Crystal, Case, Theory, Remark, Equilibrium charge state for EF = E_VBM of 4H-SiC [e], Thermodynamically stable charge state with the Fermi level at the 4H-SiC CBM [e]
C on Si's site with added F near the interface of nitrided SiO2 on the polar faces of 4H-SiC, "0.7 Å into 4H-SiC from interface 1, Si face (0001) of 4H-SiC against nitrided SiO2", r2SCAN, one site in one model; shallow levels aren't counted, 1, -1